Computed values

When a Zn atom (bonded to 3 O; 2.67 Å from the defect) at interstitial H (charge -1; as a hydroxyl; nearest metals Ga at 2.6 Å, Zn at 2.6 Å, Ga at 2.7 Å, Zn at 2.7 Å and In at 3.0 Å) in non-crystalline InGaZnO4 formed by cooling at 270 kelvin per picosecond is calculated with HSE06 on r2SCAN geometries (remark: such values missed their lab check; a learned potential made the glass; it may ionize in a larger cell; metals trap two of the electrons, and in HSE06 such forms are almost never as stable as charge +1; includes a lasting rearrangement of the glass), the ⁶⁷Zn C_Q is 35.7 MHz.